DFT results

[MS1] InCuNiHf (F-43m): formation energy from the elements = -0.36 eV per atom
[MACE-MPA-0 (machine-learned potential)] BaIrCuZn (R3m): formation energy from the elements = -0.18 eV per atom